1. 4H-SiC, S-Ga pair (S_C–Ga_Si), 4H polytype, charge 0, spin 1/2, on the hexagonal site of C and the hexagonal site of Si, about C1 symmetry, nucleus: Si with 4 C at 1.87 to 1.89 Å, 3.1 Å from the atom with the most spin: DD-PBE0 on HSE06 geometries (remark: may not be the lowest state of this charge; the cell is far too small for this state; sensitive to the k-mesh; rough, as it's sensitive to the k-mesh; the isotropic part lacks core polarization) isotropic ²⁹Si hyperfine coupling a -34.4 MHz, axial ²⁹Si hyperfine coupling b (A∥ = a + 2b) -1.18 MHz